Computed values

compound & symmetry & system & functional & remark & result \\
\hline
ScCu$_{4}$In & F-43m, #216 & silver substituting for copper, 1 of 16 replaced & HSE03 & - & density of states within about 0.4 eV of the Fermi level 0.199 states/eV per atom \\
Fe$_{2}$PdNi$_{2}$ & P4/mbm, #127 & (100) surface plane, slab thickness = 6.7 Å & TASK & - & magnetic moment 1.66 μB per atom \\
Mn$_{2}$Pt$_{5}$Zn & - & slab model of the (100) surface, around 8 Å thick, {110} surface in the parent cubic setting & DFT (PBEsol) & - & lattice constant a 3.910 Å; lattice constant b 10.82 Å; mean distance to the nearest neighbour 2.579 Å; height between the outermost atoms 7.447 Å \\
LaSbP2 & Cm & - & DFT (PBEsol) & - & formation energy -0.77 eV per atom \\
Ta$_{4}$CoP & P4/mcc, #124 & (101) surface plane, slab thickness = 5.7 Å & HSE06 hybrid DFT & doubtful: it includes the strain energy of another functional's geometry & surface energy 2.77 J/m² \\
Cs$_{2}$PtH$_{4}$ & P4$_{2}$/mnm, #136 & - & r2SCAN meta-GGA & - & volume 24.1 Å³ per atom \\
CdHg$_{2}$S$_{3}$ & Imm2, #44 & (100) surface plane, slab thickness = 10.4 Å & MACE-MPA-0 (machine-learned potential) & - & surface energy 0.21 J/m² \\
CaMnF5 & C2/c & Cd substituting for Ca, 1 in 4 & r²SCAN0 & not the ground state & theoretical gap between filled and empty levels 4.117 eV; net spin moment of the cell 16 μB; largest spin moment on one atom 3.786 μB \\
Cu$_{4}$Zn$_{2}$Sn$_{2}$Se$_{3}$STe$_{4}$ & Cm, #8 & - & PET-MAD-S 1.6 (machine-learned potential) & - & transverse speed of sound in a polycrystal 2.020 km/s; elastic Debye temperature 228.8 K \\
Sc$_{4}$Ni$_{5}$Zn & P4/mmm, #123 & neutral interstitial carbon atom, calculated in a cell of 40 atoms & DFT (PBEsol) & doubtful: the cells may differ in a second way, such as a distortion that only some of them made, so their differences needn't come from the stated change & density of states within about 0.4 eV of the Fermi level 0.584 states/eV per atom \\
Nb$_{3}$Mo$_{3}$Al$_{2}$C$_{4}$ & P3m1, #156 & neutral molybdenum monovacancy (site 1 of 3), calculated in a cell of 48 atoms & HSE06 hybrid DFT & - & density of states within about 0.4 eV of the Fermi level 0.337 states/eV per atom \\
B$_{5}$As$_{3}$Sb$_{2}$ & C2, #5 & (100) surface plane, slab thickness = 11.7 Å & r²SCAN+D3(BJ) & - & ionization energy 5.42 eV \\